W2Nb2GeSi7 (P4mm) was studied in DFT (PBEsol), where its bulk modulus equals 202 GPa.

NiAu4Ag (P4/mmm) was studied in BEEF-vdW, where its bulk modulus equals 113 GPa.